First-principles data

Sr2InGeSe5 (space group Cmc21) by r2SCAN+rVV10 => unscreened plasma frequency 2.17 eV, r.m.s. Fermi speed 7.89 ×10⁵ m/s, λ × ρ0 86.1 ×10⁻¹⁶ Ω m², plasma frequency along the direction where it is lowest 0.63 eV, largest principal value of ωp 3.62 eV, ρ0λ along the best axis 32.5 ×10⁻¹⁶ Ω m²
K3BP2 (space group C2/c) by r2SCAN+rVV10 => band gap pressure coefficient -0.7 meV/GPa, computed band gap volume deformation potential 0.02 eV, computed direct band gap deformation potential ∂Eg,dir/∂ln V 0.04 eV, B 21.7 GPa
Ca2PdPt3Sn4 (space group P-4m2) by r2SCAN => electronic density of states at the Fermi level N(EF) 0.41 per eV per atom
Sc5Mg2Hf (space group I4/mmm) by r2SCAN (remark: metallic, and in good metals electrons carry most of the heat) => Pugh ratio (K/G) 1.67, longitudinal sound velocity vL 5.10 km s⁻¹, transverse sound velocity 2.94 km s⁻¹, vm 3.27 km s⁻¹, Debye temperature 338 K, κL,min 0.74 W/m-K